Simulation summary

| crystal | case | method | remark | initial-state O 1s binding-energy shift (relative to its element's mean in the defect-free film) [eV] | initial-state O 1s binding-energy shift (relative to the same atom without the defect) [eV] |
|---|---|---|---|---|---|
| a-InGaZnO4 (cooling rate 3 K/ps) | O atom (bonded to 1 In and 3 Zn; 3.03 Å from the defect) at an O vacancy with one H 3.6 Å away (charge -1; as H on metal; the missing O was bonded to 2 In and 1 Zn; the metals nearest to the vacant site are Zn at 1.4 Å, Ga at 1.5 Å, In at 2.4 Å, Zn at 2.9 Å and Zn at 3.5 Å) | r2SCAN | not checked against measurements; a learned potential made the glass; metals trap two of the electrons, and in HSE06 such forms are almost never as stable as charge +1; without the cell's charged background, about 0.2 eV higher per unit of positive charge; with the core hole its sign may differ | -0.14 | 0.15 |
| a-InZnO (In:Zn = 1:3) | O atom (bonded to 4 Zn; 2.77 Å from the defect) at an O vacancy holding one H (charge -1; as H on metal; the missing O was bonded to 1 In and 3 Zn; nearest metals Zn at 1.3 Å, In at 2.0 Å, Zn at 2.1 Å, Zn at 2.3 Å and Zn at 3.1 Å) | r2SCAN | not checked against measurements; a learned potential made the glass; it may ionize in a larger cell; metals trap two of the electrons, and in HSE06 such forms are almost never as stable as charge +1; without the cell's charged background, about 0.2 eV higher per unit of positive charge; with the core hole its sign may differ | 0.04 | 0.28 |